First-principles data

Within r²SCAN shifted to the HSE06 gap, triclinic BiHP₄O₁₂ in P-1, no. 2 is found to have an index of refraction at 589 nm along a principal axis tilted 35° from a of 1.68, an index of refraction at 45° to the b-axis for a wavelength of 589 nm of 1.69 and an index of refraction at 50° to the b-axis for a wavelength of 589 nm of 1.72.